First-principles data

Within hybrid DFT (HSE06), the (100) surface of CdSe (Pmmn) (10.8 Å film) is found to have an average nearest-neighbor distance of 2.623 angstrom, a vertical distance between the film's topmost and bottommost nuclei of 9.044 angstrom and a closest atom–atom distance of 2.574 angstrom. tetragonal BaAg₄As₂ (001) (P4₂/mnm) (10.7 Å film) was studied in DFT (r2SCAN), where its average nearest-neighbor distance equals 2.732 angstrom, its vertical distance between the film's topmost and bottommost nuclei equals 9.124 angstrom and its closest atom–atom distance equals 2.578 angstrom. A (100) surface slab of RhCo₂Pt (about 7 Å thick, with Ni for the outermost Co) was studied in DFT (PBEsol), where its average nearest-neighbor distance equals 2.517 angstrom, its separation of the outermost nuclei along the surface normal equals 5.465 angstrom and its separation between a replacement atom and the closest atom in the rest of the thin film equals 2.486 angstrom. tetragonal CaMg₄La₅ (110) (P4/mmm) (5.6 Å film) was studied in DFT (r2SCAN), where its average nearest-neighbor distance equals 3.339 angstrom, its vertical distance between the film's topmost and bottommost nuclei equals 3.862 angstrom and its closest atom–atom distance equals 3.270 angstrom.